Simulation summary

amorphous HfO2 with 6.7 OH per nm², (cyclopentadienyl)tris(dimethylamido)hafnium adsorbed on a full inhibitor layer of 1-octanethiol (bound by OctSH + OH* → C8H17S* + H2O; 4.2 per nm²), less one molecule per cell,, 1.19 nm² cell
functional: rev-vdW-DF2//r2SCAN+rVV10
remark: not checked against measurements; one patch of a glass that a learned potential made
molecular ΔE_ads (negative for binding): -0.77 eV

clean (100) surface of TiN, Si2Cl6 adsorbed on a full inhibitor layer of butanethiol (bound by BuSH → C4H9S* + ½ H2; 5.6 per nm²), less one molecule per cell,, 1.78 nm² cell
functional: r2SCAN+rVV10
remark: not checked against measurements; the reference layer relaxed to a lower form
molecular ΔE_ads (negative for binding): -0.43 eV

dried amorphous SiO2, with strained, exposed Si and 1.4 free OH per nm², tricarbonyl(trimethylenemethane)ruthenium adsorbed on a full inhibitor layer of (dimethylamino)trimethylsilane (bound by SiMe3(NMe2) → SiC3H9* + C2H6N*; 0.7 per nm²), 1.45 nm² cell
functional: r2SCAN+rVV10
remark: not checked against measurements; one patch of a glass that a learned potential made; the slab has a lower form
molecular ΔE_ads (negative for binding): -0.75 eV

bare Cu(111) surface, bis(ethylcyclopentadienyl)ruthenium adsorbed on a full inhibitor layer of butanoic acid (bound by nPrCOOH → C4H7O2* + ½ H2; 6.1 per nm²), less one molecule per cell,, 1.48 nm² cell
functional: rev-vdW-DF2//r2SCAN+rVV10
remark: not checked against measurements; the inhibitors move aside, over an unknown barrier
molecular ΔE_ads (negative for binding): -0.47 eV

bare Ru(0001) surface, tris(acetylacetonato)ruthenium adsorbed on a full inhibitor layer of butanethiol (bound by BuSH → C4H9S* + ½ H2; 5.7 per nm²), less one molecule per cell,, 1.57 nm² cell
functional: rev-vdW-DF2//r2SCAN+rVV10
remark: not checked against measurements
molecular ΔE_ads (negative for binding): -0.81 eV